Calculated properties

[transition-state theory on rev-vdW-DF2//r2SCAN+rVV10 (no better than guessing on published processes)] Ge(100)-(2×1), with one H on each dimer atom versus amorphous Si3N4 with 4.3 NH2 and 4.3 NH per nm², initial uptake of MoF6 with no inhibitor, precursor at 10 Pa (remark: this method missed its lab check on sticking probabilities; first steps on ideal surfaces, not a film's selectivity; one patch of a glass that a learned potential made; the limits are for a further step that takes 1 s or no time; the slab has a lower form; this approach missed its lab check on selectivity; uptake on H-terminated Ge may be too low): lower limit of log10 of the uptake rate on H-terminated Ge over that on Si3N4 (250 °C) = -10.3, lower limit of log10 of the uptake rate on H-terminated Ge over that on Si3N4 (400 °C) = -7.6, lower limit of log10 of the uptake rate on H-terminated Ge over that on Si3N4 (550 °C) = -5.9, upper limit of log10 of the uptake rate on H-terminated Ge over that on Si3N4 (250 °C) = -6.1, upper limit of log10 of the uptake rate on H-terminated Ge over that on Si3N4 (400 °C) = -4.4, upper limit of log10 of the uptake rate on H-terminated Ge over that on Si3N4 (550 °C) = -3.2